DFT results

| crystal | space group | theory | remark | result |
|---|---|---|---|---|
| CoPtNi$_{4}$ | P2/m | DFT (PBEsol) | doubtful: it relaxed to a cell whose proportions differ from the given one's by over 8% | density of electronic states g(E) within roughly 0.4 eV on either side of the Fermi level 1.360 states/eV per atom; degree of spin polarisation around E$_{F}$ -62.32 %; Γ-point frequency of the computational cell's topmost phonon branch 290.2 cm^-1; maximum local spin moment 1.777 Bohr magnetons |
| Nb3CrC4 | Pm-3m | PBEsol+DMFT | - | maximum PM-phase persistent d-shell moment 1.719 Bohr magnetons; maximum equal-time d-shell moment 2.477 Bohr magnetons |
| Ti$_{3}$VGa$_{2}$N$_{2}$ | P3m1 | r2SCAN meta-GGA | - | density 5.995 g/cc; average distance from each atom to its closest neighbor 2.222 angstrom; length of lattice vector a 2.970 angstrom; cell parameter along the c axis 13.13 angstrom; mean distance d$_{avg}$ of the 3 nearest atoms from the V site 2.025 angstrom |
| Mn2FeGa | P4/mmm | MACE-MPA-0 (machine-learned potential) | - | C$_{44}$ 117.3 GPa; ν (Hill average) 0.317; polycrystalline longitudinal elastic wave velocity v$_{l}$ 5.197 km s⁻¹; polycrystalline shear wave velocity 2.689 km s⁻¹; θ$_{D}$^el 383.5 K |